First-principles data

According to HSE06 ΔSCF on r²SCAN geometries, a Zn atom (neighbours O at 1.96, 2.00 and 2.06 Å; H at 1.59 Å; nearest metal In at 3.05 Å; 1.59 Å from the defect) at an O vacancy holding two H (charge 0; as two H on metals; the missing O was bonded to 2 In and 2 Zn; nearest metals Zn at 1.8 Å, Zn at 2.0 Å, In at 2.2 Å, Ga at 3.4 Å and Ga at 3.5 Å) in amorphous InGaZnO4 cooled from the melt at 270 K/ps (remark: not checked against measurements; a learned potential made the glass; includes a lasting rearrangement of the glass) has a Zn 2p chemical shift in binding energy, referenced to the average of all Zn sites in the defect-free film of 0.04 eV.